Computed values

[DFT-r2SCAN] IrNiSi2 (Pmc21), (010) surface plane, 12.0 Å film (remark: doubtful: it includes the strain energy of another functional's geometry): surface energy = 2.84 J/m²
[WC] Y2Sc2InN5 (I4/mmm), C substituting for N (next to 5 Sc and 1 Y), 10% C (remark: doubtful): net spin moment of the cell = 0.354 μB, largest spin moment on one atom = 0.193 μB
[DFT-PBE] Zr2PbSiO8 (I-4m2) (remark: doubtful: it includes the strain energy of another functional's geometry): formation energy = -2.45 eV per atom
[PBE+D3(BJ)] ilmenite zinc metastannate, (0001) surface plane, 9.5 Å film: electron affinity = 4.88 eV